Calculated properties

Task: estimate the r2SCAN result for amorphous Nb43Si35Ti22 oxide (remark: a learned potential made the glass).
Answer: dielectric constant κ (static) 13.960

Q: What does r2SCAN give for B₄₃C₁₁N₂₂H₂₄ glass (ρ = 2.698 g/cm³) (remark: a learned potential made the glass)?
A: The dielectric constant κ (static) is 9.345.

Q: What does r2SCAN give for 91.9SiO₂-8.1Al₂O₃ glass (mol%) (remark: a learned potential made the glass)?
A: The dielectric constant κ (static) is 4.195.

Task: estimate the r2SCAN result for amorphous Ge13S61Se26 (remark: a learned potential made the glass).
Answer: dielectric constant κ (static) 5.699

Q: What does r2SCAN give for 50.4Nb₂O₅-49.6TiO₂ glass (mol%) (remark: a learned potential made the glass)?
A: The dielectric constant κ (static) is 25.155.

Task: estimate the r2SCAN result for 73.4HfO₂-26.6Al₂O₃ glass (mol%) (remark: a learned potential made the glass).
Answer: dielectric constant κ (static) 16.113

Q: What does r2SCAN give for 73.6HfO₂-22.8ZrO₂-3.6Al₂O₃ glass (mol%) (remark: a learned potential made the glass)?
A: The dielectric constant κ (static) is 20.214.

Q: What does r2SCAN give for 73.1TiO₂-19.4ZnO-4.3Ta₂O₅-3.2Al₂O₃ glass (mol%) (remark: a learned potential made the glass)?
A: The dielectric constant κ (static) is 26.653.